Calculations on the reaction Mo(Cp)* → Mo* + (Cp)* on Mo(110) precovered with 10.7 O per nm² (1.12 nm² cell) with harmonic transition-state theory on r2SCAN+rVV10//rev-vdW-DF2 (remark: the same calculation in rev-vdW-DF2 missed its lab check on clean surfaces' barriers; the layer rearranges into a higher form than its reference, and a lower one may exist; the layer has a lower arrangement that the search missed; the saddle has no imaginary mode on a rigid slab; DFT didn't follow the whole path) yield a log10 of the backward rate constant in site⁻¹ s⁻¹ at 300 °C and unit coverages of -2.4.

Calculations on an O atom (of a hydroxyl; neighbours Zn at 1.90 Å (which has 4 O), In at 2.42 Å (5 O); H at 0.965 Å; 0.97 Å from the defect) at interstitial H (charge -1; as a hydroxyl; nearest metals Zn at 2.5 Å, In at 2.9 Å, Ga at 3.3 Å, Ga at 3.4 Å and Zn at 3.6 Å) in low-density a-InGaZnO4 (ρ = 4.75 g/cm³) with HSE06 ΔSCF on r2SCAN geometries (remark: a learned potential made the glass; it may ionize in a larger cell; metals trap two of the electrons, and in HSE06 such forms are almost never as stable as charge +1; without the cell's charged background, about 0.2 eV higher per unit of positive charge) yield a core-electron binding energy shift ΔCEBE of O 1s from the O mean in the defect-free film of 0.26 eV.

With RPBE + a Boltzmann size-effect model, we obtain for In2IrLi (space group Fm-3m) (grain-boundary-free, perfectly rough surfaces (p = 0), orientationally averaged) (remark: not checked against measurements; its bulk resistivity comes from a calculation that missed its lab check) a ρ_film (5 nm, 295 K) of 20.3 μΩ cm, a ρ_film (10 nm, 295 K) of 15.6 μΩ cm, a ρ_film (20 nm, 295 K) of 13.1 μΩ cm and a ρ_film (50 nm, 295 K) of 11.6 μΩ cm.

Calculations on a C–Ge defect pair (C_Si–Ge_Si) in β-trisilicon tetranitride (charge +1, C1 symmetry, atom: the defect's C, with 3 N as neighbours) with DFT (r2SCAN) yield a single-atom spring constant k_max along the stiffest direction with all other atoms clamped of 52.4 eV/Å², a self-force constant along the middle principal axis with the rest of the lattice frozen of 48.8 eV/Å² and an on-site force constant along the softest direction (all other atoms fixed) of 15.9 eV/Å².

Calculations on the elementary step Al(CH3)Cl2* + * → AlCl2* + CH3* on Rh(111) with RPBE//rev-vdW-DF2 (remark: this method puts whole depositions too far uphill) yield a reaction energy E_rxn, non-interacting separate adsorbates of 0.01 eV.

With vdW-DF2, we obtain for TaI5 on unpassivated, bare Cu(111) (molecular adsorbate, areal density 1.14 nm⁻²) a shortest bond from adsorbate Ta to surface Cu of 2.85 Å.

Calculations on the initial uptake of tetrakis(dimethylamido)hafnium after the inhibitor hexamethyldisilazane (100 Pa; a layer with a one-molecule gap in each cell wherever it stays) on clean W(110) vs. a-Si3N4, σ(NH2) = 4.3 nm⁻², σ(NH) = 4.3 nm⁻² (p_precursor = 10 Pa) with transition-state theory on optB88-vdW//r2SCAN+rVV10 (no better than guessing on published processes) (remark: r2SCAN+rVV10 missed its lab check on sticking probabilities; first steps on ideal surfaces, not a film's selectivity; one patch of a glass that a learned potential made; the slab has a lower form; this approach missed its lab check on selectivity) yield a log10 of the ratio of the uptake rate on W(110) to that on Si3N4 at 150 °C of 0.3, a log10 of the ratio of the uptake rate on W(110) to that on Si3N4 at 250 °C of 0.8 and a log10 of the ratio of the uptake rate on W(110) to that on Si3N4 at 350 °C of 0.7.

Calculations on an O–O defect pair (O_i–O_i) in monoclinic hafnium(IV) oxide (charge state +1, 3-fold coordinated O site, C1 symmetry) with DFT (r2SCAN) yield a minimum O-O bond distance at the defect site of 1.401 Å, a bond length O-O (the 2nd shortest at the defect) of 1.481 Å and a net spin magnetic moment of 1 μB.

With optB88-vdW//rev-vdW-DF2, we obtain for AlF_ads + H_ads → Al_ads + HF_ads on aluminum-terminated Al3Ti(110) (remark: the same calculation in rev-vdW-DF2 missed its lab check; a lower path, on which other bonds change too, may exist) an activation energy Ea (reference: reactants adsorbed separately) of 2.17 eV.

With PBEsol ΔSCF on HSE06 geometries, we obtain for a Si atom (bonded to 3 O at 1.61 to 1.64 Å and 1 Si at 2.43 Å; 1.3 Å from the defect's centre; 0.6 Å into the amorphous SiO2 from the interface) at an O vacancy (charge 0; 0.2 Å into the amorphous SiO2 from the interface) in a stack of (110)Si/SiO2 structure (remark: atoms' shifts narrowly missed their lab check; one small model of the interface; the frozen core made Si's shifts 12% too large in test molecules; includes this model's interface dipole) a BE(Si 2p) − mean BE(Si 2p inside defect-free Si) of 2.24 eV, an initial-state component of the Si 2p binding-energy shift, referenced to the average peak position inside the pristine silicon of 1.20 eV and a final-state shift ΔEFS(Si 2p) from the mean line inside defect-free Si of 1.04 eV.

Calculations on the reaction SiCl2I* → SiClI* + Cl* on Co/Si-terminated CoSi(100) with harmonic transition-state theory on rev-vdW-DF2 (remark: this method missed its lab check on barriers) yield a log10(kf/s⁻¹) at 200 °C of 10.6, a log10(kf/s⁻¹) at 300 °C of 11.0, a log10(kf/s⁻¹) at 400 °C of 11.3 and a log10 of the backward rate constant in site⁻¹ s⁻¹ at 300 °C and unit coverages of 10.2.

Calculations on the second intermediate in the aqueous cleavage of the Si-N bond of Si(NH2)3-NHSiH3 (a cluster model of silicon nitride) by water (helped by H2PO4⁻) (3 further explicit waters, etchant at 1 mol/L, associative path; at this point: adduct) with ωB97M-V/SMD//B3LYP-D4 yield a WBI(Si–N_leaving) of 0.77, an IAO atomic charge at the Si centre of 1.73 e, a net atomic charge of the leaving N from IAO population analysis of -1.17 e and a WBI(Si–O, new bond) of 0.60.